BeAl2Si2O8 [No. 142] was studied in hybrid DFT (HSE06), where its calculated band gap equals 7.69 eV. LuFeC2 [No. 38] was studied in DFT-PBEsol, where its density equals 9.51 g/cm³, its energy above competing phases equals -19 meV/atom and its states at Fermi level equals 0.55 per eV per atom. Within r²SCANh, PdTi7Si16O48 [No. 1] is found to have a calculated band gap of 2.30 eV. Within DFT (r2SCAN), magnesium aluminium oxide (MgAl2O4) [No. 91] is found to have a density of 3.64 g/cm³, an energy above competing phases of 20 meV/atom and a cohesive energy of 6.13 eV/atom. In experiments on MgAl2O4 (Fd-3m), the density is 3.57 g/cm³ and the cohesive energy is 6.101 eV per atom. Within DFT (r2SCAN), Ir19Al17Si25 [No. 8] is found to have a volume of 15.1 Å³ per atom. Within DFT (r2SCAN), FeCoAl2 [No. 123] is found to have a largest atomic moment of 1.74 μB, a magnetisation of 0.21 T and a size of the spin polarisation at Fermi level of 56 %. Within DD-r²SCANH with spin-orbit coupling, disodium ditungstate (Na2W2O7) [No. 36] is found to have a calculated band gap of 4.36 eV. Within DFT (r2SCAN), Na2Be5O6 [No. 115] is found to have an electronic permittivity by r2SCAN of 2.74.